DFT results

| Compound | Space group | Theory | Colour CIELAB (L*) | Colour CIELAB (a*) | Colour CIELAB (b*) | Colour CIELAB (C*) |
|---|---|---|---|---|---|---|
| LiRhPdIn | F-43m | r²SCAN | 81 | 1 | 5 | 5 |
| BaCaPtSi3 | Fmmm | r²SCAN | 67 | 3 | -1 | 3 |
| W2Rh3Zn | P4/mmm | r²SCAN | 82 | 0.00 | 2 | 2 |
| LaMg2PtIn | I4mm | r²SCAN | 81 | 0.00 | 7 | 7 |